Simulation summary

amorphous In0.49Sn0.34Si0.12Hf0.05O1.755 | r2SCAN (remark: a learned potential made the glass) | zero-frequency dielectric constant: 13.6
amorphous Si0.68Al0.14Ge0.12La0.06O1.9 | r2SCAN (remark: a learned potential made the glass) | zero-frequency dielectric constant: 5.35
amorphous Zn0.63Sn0.26In0.11O1.32 | r2SCAN (remark: a learned potential made the glass) | zero-frequency dielectric constant: 13.9
amorphous In0.66Sn0.2Ga0.14O1.6 | r2SCAN (remark: a learned potential made the glass) | zero-frequency dielectric constant: 15.7
amorphous Si oxynitride with 34% N | r2SCAN (remark: a learned potential made the glass) | zero-frequency dielectric constant: 5.02
amorphous Al0.67Ba0.33O1.335 | r2SCAN (remark: a learned potential made the glass) | zero-frequency dielectric constant: 10.7
amorphous In0.5Ga0.23Sn0.18Zn0.09O1.545 | r2SCAN (remark: a learned potential made the glass) | zero-frequency dielectric constant: 16.2
amorphous Hf54Ta25La21 oxide | r2SCAN (remark: a learned potential made the glass) | zero-frequency dielectric constant: 20.8
amorphous Si-H (12 at.% H, balance Si, 2.144 g/cc) | r2SCAN (remark: a learned potential made the glass) | zero-frequency dielectric constant: 14.2
amorphous In0.72Zn0.28O1.36 | r2SCAN (remark: a learned potential made the glass) | zero-frequency dielectric constant: 15.3
amorphous silicon strontium oxynitride (Sr/(Si+Sr) = 0.11, N/(N+O) = 0.87) | r2SCAN (remark: a learned potential made the glass) | zero-frequency dielectric constant: 9.03
amorphous Si91La9 oxide | r2SCAN (remark: a learned potential made the glass) | zero-frequency dielectric constant: 5.35
amorphous La0.55Zr0.31Nb0.14O1.795 | r2SCAN (remark: a learned potential made the glass) | zero-frequency dielectric constant: 23.4
amorphous La0.6Zr0.31Si0.09O1.7 | r2SCAN (remark: a learned potential made the glass) | zero-frequency dielectric constant: 23.0
amorphous Si85H10B5 at 2.246 g/cm³ | r2SCAN (remark: a learned potential made the glass) | zero-frequency dielectric constant: 14.7
amorphous Ge37Se34Te29 | r2SCAN (remark: a learned potential made the glass) | zero-frequency dielectric constant: 15.2